Calculated properties

With r2SCAN, we obtain for Ag₂CuPS₄ (I4̄2m) an atomic volume of 19.9 Å³/atom.
Calculations on CrCo₄Ga₃ (P4/mmm) with PET-OMat-S (machine-learned potential) yield an atomic volume of 11.9 Å³/atom.
With r2SCAN+SOC, we obtain for δ-tungsten carbide ((112̄0) plane strained biaxially by -0.75%) a D(E) averaged from about 0.2 eV below to about 0.2 eV above EF of 0.136 states/eV per atom, a strain-induced change in total energy of 3.450 meV per atom and a mean in-plane stress σ∥ (positive = tensile) of -7.049 GPa.
Calculations on Hf₃Sn (P6₃/mmc) with MACE-MPA-0 (machine-learned potential) (remark: doubtful: the cell is unstable against strain in DFT) yield a second-order elastic constant C44 of 36.81 GPa, a Poisson's ratio νH in the Hill approximation of 0.373, an isotropic aggregate VP of 3.526 km s⁻¹, a transverse elastic wave velocity in the polycrystal of 1.585 km s⁻¹ and a ΘD (elastic) of 190.9 K.